Simulation summary

AlGaN2 (010)/TaC (100) interface; r2SCAN+rVV10 (remark: carriers leaked into the film; an idealized interface; this method failed its lab check); inverse interface capacitance with frozen ions -1.3 m²/F; added equivalent oxide thickness with frozen ions -0.5 Å
LaOBr (001)/FeCo (110) interface; r2SCAN+rVV10 (remark: an idealized interface; this method failed its lab check); inverse interface capacitance with frozen ions -1.1 m²/F; added equivalent oxide thickness with frozen ions -0.4 Å